crystal  system  theory  remark  result
unimolecular gas-phase decomposition of LaCl3(C2H4) to LaCl3 + C2H4  -  r2SCAN-D4//ωB97X-D3(BJ)  not checked against measurements  bond strength (BDE, 0 K) 0.66 eV
amorphous In-Zn oxide (In:Zn = 1:3)  Zn atom (bonded to 4 O; 3.35 Å from the defect) (the higher in coupling of 2 such) at an O vacancy (charge +2; the missing O was bonded to 1 In and 3 Zn; nearest metals Zn at 1.7 Å, In at 2.0 Å, Zn at 2.6 Å, Zn at 3.1 Å and Zn at 3.2 Å)  LAK on r2SCAN geometries  such values missed their lab check; a learned potential made the glass  C_Q(⁶⁷Zn) 17.4 MHz
gas-phase reaction Ti(OH)(OMe)3 → Ti(OH)(OMe)2 + OMe  -  a collision-limit estimate on r2SCAN-D4//PBE0-D3(BJ)  not checked against measurements  log10 of the upper limit to the high-pressure-limit rate constant (s⁻¹) at 200 °C -24.2; log10 of the upper limit to the high-pressure-limit rate constant (s⁻¹) at 300 °C -16.6; log10 of the upper limit to the high-pressure-limit rate constant (s⁻¹) at 400 °C -11.2
isolated neutral Ar–Hf diatomic system  lowest-lying state found, central collision (b = 0), energy in the centre-of-mass frame  scalar-relativistic PBE0  not checked against measurements; lacks spin-orbit coupling, which matters here  distance of closest approach r0 at E = 1 eV 2.350 Å; distance of closest approach r0 at E = 3 eV 2.021 Å; distance of closest approach r0 at E = 10 eV 1.693 Å; distance of closest approach r0 at E = 30 eV 1.397 Å; distance of closest approach r0 at E = 100 eV 1.085 Å